DFT results

At the HSE06 level, Au on Si's site next to S on Si's site in diamond cubic Si (Fd-3m) (charge +1, spin 1, about C3v symmetry, nucleus: Si with 3 Si at 2.33 to 2.34 Å and 1 Au at 2.40 Å, 2.4 Å from the atom with the most spin, mean of 3 alike) (remark: the ground state is unsure; the isotropic part lacks core polarization) shows a ²⁹Si isotropic hyperfine coupling constant of -49.8 MHz and an anisotropic HF interaction constant b for ²⁹Si (defined by A∥ = a + 2b) of -15.4 MHz.
At the HSE06 level, an Al dopant on a Si site complexed with a C-on-Si antisite (Al_Si–C_Si) in zinc-blende silicon carbide (3C polytype, charge 0, spin 1/2, about Cs symmetry, nucleus: Si with 4 C at 1.86 to 1.94 Å, 1.94 Å from the atom with the most spin, mean of 2 alike) (remark: the isotropic part lacks core polarization) shows a ²⁹Si isotropic hyperfine coupling constant of 24.6 MHz and an anisotropic HF interaction constant b for ²⁹Si (defined by A∥ = a + 2b) of -1.36 MHz.
At the r2SCAN on HSE06 geometries level, a C dopant on a Si site complexed with a Ge dopant on a Si site (C_Si–Ge_Si) in β-silicon nitride (P6_3/m) (charge -1, spin 1/2, about C1 symmetry, nucleus: Si with 4 N at 1.72 to 1.74 Å, 2.49 Å from the atom with the most spin) (remark: the isotropic part lacks core polarization) shows a ²⁹Si isotropic hyperfine coupling constant of -63.8 MHz and an anisotropic HF interaction constant b for ²⁹Si (defined by A∥ = a + 2b) of -3.44 MHz.
According to HSE06, a Sn dopant on a Ge site complexed with a Si vacancy defect (Sn_Ge–Vac_Si) in zinc-blende SiGe (an ordered alloy, charge 0, spin 1, about C3v symmetry, nucleus: Si with 4 Ge at 2.40 Å, 6.09 Å from the atom with the most spin, mean of 6 alike) (remark: the ground state is unsure; probably depends on the cell's size; the isotropic part lacks core polarization) has a ²⁹Si isotropic hyperfine coupling constant of -2.64 MHz and an anisotropic HF interaction constant b for ²⁹Si (defined by A∥ = a + 2b) of -0.93 MHz.